First-principles data

1. MgCdZn2S4 [I-4]: r2SCAN ρ 3.79 g/cc, formation energy ΔEcp relative to the most competing phases 17 meV atom⁻¹, cohesive energy 3.29 eV per atom
2. Fddd InOF(101) on Imma Zn2SnO4(100) [spinel (110)]: r2SCAN+rVV10 interfacial work of separation 1.61 J m⁻², minimum interfacial distance 1.98 Å, dipole potential step across the interface 0.581 eV
3. rhombohedral NiS(11-20)/rhombohedral RbLuS2(10-14) interface: r2SCAN+rVV10 minimum interfacial distance 2.20 Å, dipole potential step across the interface 1.41 eV
4. orthorhombic SrMg5Sn2 [Immm]: r2SCAN atomic volume 26.4 Å^3/atom
5. Im-3m Nb(110) on Fm-3m Cu(111): r2SCAN+rVV10 interfacial work of separation 3.83 J m⁻², minimum interfacial distance 2.54 Å, contact potential -0.240 eV
6. orthorhombic LiSi2N3 [Cmc2_1]: r2SCAN+rVV10 ρ 3.02 g/cc, formation energy ΔEcp relative to the most competing phases -110 meV atom⁻¹, cohesive energy 5.65 eV per atom
7. cubic CdSe(100)/defect chalcopyrite ZnIn2Te4(100) interface: r2SCAN+rVV10 interfacial work of separation 1.30 J m⁻², minimum interfacial distance 2.39 Å, dipole potential step across the interface 0.564 eV
8. vertical PtTe2/PtSSe heterostructure of monolayers: r2SCAN+rVV10 with HSE06 band edges CBO (PtTe2 relative to PtSSe) -0.0635 eV
9. I41/a HfGeO4(103) on P-3m1 CaCd2Sb2(10-11): r2SCAN+rVV10 with HSE06 band edges VBO (HfGeO4 relative to CaCd2Sb2) -3.34 eV, CBO (HfGeO4 relative to CaCd2Sb2) 2.32 eV
10. Ca2SnO4 [Pbam]: HSE06 with spin-orbit coupling where it matters, over all directions CBM effective mass 0.39 m_e
11. cubic CoSi2(111)/fcc Al(111) interface: r2SCAN+rVV10 interfacial work of separation 2.18 J m⁻², minimum interfacial distance 2.45 Å, contact potential 1.10 eV
12. Im-3m Li(110) on I4/mcm W5Si3(101), fit 4: r2SCAN+rVV10 interfacial work of separation 2.33 J m⁻², minimum interfacial distance 2.47 Å, contact potential -1.40 eV